Computed values

Crystal & Symmetry & System & Functional & Result \\
\hline
orthorhombic ZrMoSi(100) surface & #62 & 13.9 Å slab & DFT-HSE06 & calculated E$_{gap}$ 0.00 eV \\
B5N4As & Imm2 & Al substituting for B (next to 3 N), 1 in 25 & DFT (LDA) & electronic density of states near the Fermi level (within about 0.4 eV) 0.028 states/eV per atom \\
CdHg2Se3 & Cc & (010) surface, 19.5 Å film & DFT (LDA) & ionization potential (IP) 5.38 eV \\
tetragonal Cs$_{2}$TeI$_{4}$(101) surface & #139 & 19.3 Å slab & PBEsol+D3(BJ) & ionization potential (IP) 4.86 eV \\